With r2SCAN, we obtain for hexagonal Y₃NiLiCuAl₃ (P6̄2c) a calculated electronic band gap of 0.00 eV.
Calculations on Ti substituting for Al (site 3 of 3) in MoAl5 (P6322) (1 in 30) with GAM yield a density of states N(E) averaged over approximately E_F ± 0.4 eV of 0.255 states/eV per atom.